LAK predicts that Ba3Al5 [P63/mmc] (r2SCAN structure) has a product of bulk resistivity and electron mean free path for current along a, with constant mean free path of 38.4 ×10⁻¹⁶ Ω m², a ρ₀λ product along c (constant mean free path approximation) of 27.0 ×10⁻¹⁶ Ω m² and a ρ0λ from the directionally averaged conductivity in the constant-mean-free-path approximation of 33.7 ×10⁻¹⁶ Ω m².
r2SCAN + spin-orbit coupling gives LuCoGe2 [Cmcm] (r2SCAN structure, axes a < c < b) a product of bulk resistivity and electron mean free path for current along a, with constant mean free path of 11.3 ×10⁻¹⁶ Ω m², a (ρ₀λ)_b, constant mean free path of 38.3 ×10⁻¹⁶ Ω m², a ρ₀λ product along c (constant mean free path approximation) of 8.96 ×10⁻¹⁶ Ω m² and a ρ0λ from the directionally averaged conductivity in the constant-mean-free-path approximation of 13.3 ×10⁻¹⁶ Ω m².
HSE predicts that Rh2Al9 [P2_1/c] (r2SCAN structure, axes a < b < c) has a ρ0λ from the directionally averaged conductivity in the constant-mean-free-path approximation of 27.2 ×10⁻¹⁶ Ω m².
LAK predicts that YCoGe2 [Cmcm] (r2SCAN structure, axes c < a < b) has a product of bulk resistivity and electron mean free path for current along a, with constant mean free path of 11.6 ×10⁻¹⁶ Ω m², a (ρ₀λ)_b, constant mean free path of 37.9 ×10⁻¹⁶ Ω m², a ρ₀λ product along c (constant mean free path approximation) of 9.34 ×10⁻¹⁶ Ω m² and a ρ0λ from the directionally averaged conductivity in the constant-mean-free-path approximation of 13.7 ×10⁻¹⁶ Ω m².
r²SCAN predicts that CaAu [Cmcm] (r2SCAN structure, axes a < c < b) has a product of bulk resistivity and electron mean free path for current along a, with constant mean free path of 19.4 ×10⁻¹⁶ Ω m², a (ρ₀λ)_b, constant mean free path of 15.8 ×10⁻¹⁶ Ω m², a ρ₀λ product along c (constant mean free path approximation) of 10.0 ×10⁻¹⁶ Ω m² and a ρ0λ from the directionally averaged conductivity in the constant-mean-free-path approximation of 14.0 ×10⁻¹⁶ Ω m².
r²SCAN gives Mo5As4 [I4/m] (r2SCAN structure) a product of bulk resistivity and electron mean free path for current along a, with constant mean free path of 38.2 ×10⁻¹⁶ Ω m², a ρ₀λ product along c (constant mean free path approximation) of 9.44 ×10⁻¹⁶ Ω m² and a ρ0λ from the directionally averaged conductivity in the constant-mean-free-path approximation of 18.9 ×10⁻¹⁶ Ω m².
GGA-PBEsol gives cuprostibite (Cu2Sb) (r2SCAN structure) a product of bulk resistivity and electron mean free path for current along a, with constant mean free path of 10.6 ×10⁻¹⁶ Ω m², a ρ₀λ product along c (constant mean free path approximation) of 13.0 ×10⁻¹⁶ Ω m² and a ρ0λ from the directionally averaged conductivity in the constant-mean-free-path approximation of 11.3 ×10⁻¹⁶ Ω m².
r²SCAN gives Pd5As [C2/m] (r2SCAN structure, axes a < b < c) a ρ0λ from the directionally averaged conductivity in the constant-mean-free-path approximation of 15.7 ×10⁻¹⁶ Ω m².